Simulation summary

CdGeAs2 in I-42d, on the lattice of CdSiAs2 by optB88-vdW -> computed E$_{gap}$ 0.00 eV [measured: unstrained CdGeAs2 (I-42d): band gap 0.53 eV]
ordered Zr$_{0.5}$Hf$_{0.5}$O$_{2}$ in P-4m2 by GW (G0W0@PBEsol) -> computed E$_{gap}$ 6.00 eV
ordered Mg$_{0.5}$Zn$_{0.5}$Se in P6$_{3}$mc, at 8 GPa by HSE06@PBE -> computed E$_{gap}$ 3.27 eV
hexagonal BTO, +2% uniaxial strain along [0001] by HSE06 hybrid DFT -> computed E$_{gap}$ 3.33 eV [measured: unstrained BaTiO3 (tetragonal, P4mm): band gap 3.2 eV (approximate)]
Pd$_{3}$CuSn$_{4}$ in P-3m1 by r2SCAN meta-GGA -> computed E$_{gap}$ 0.00 eV
PtPdSe$_{4}$ in P2$_{1}$/c, +2% uniaxial strain along [001], other dimensions held by rev-vdW-DF2 (remark: doubtful: the gap is so narrow that the bands may be crossed or inverted) -> computed E$_{gap}$ 0.04 eV
In$_{6}$PAs$_{5}$ in Cm, -4.5% biaxial strain in the (100) plane, other dimensions held by r2SCAN meta-GGA -> computed E$_{gap}$ 0.63 eV
mercuric telluride (HgTe) in P3$_{2}$21, at 0.5 GPa by PBE0@PBE -> computed E$_{gap}$ 1.54 eV [measured: HgTe (F-43m) at ambient pressure: band gap 0.0 eV (300 K)]